According to r2SCAN meta-GGA, a neutral Se-on-Au antisite in LiLa2AuO2Se2 [P-4m2] (32-atom cell) has a net magnetic moment of the simulation cell (spin only) of 1 μ_B and a maximum local spin moment of 0.246 μ_B.
According to revM11, a rhodium substitutional on magnesium in B8 magnesium telluride (1 out of 18) has a net magnetic moment of the simulation cell (spin only) of 1 μ_B and a maximum local spin moment of 0.720 μ_B.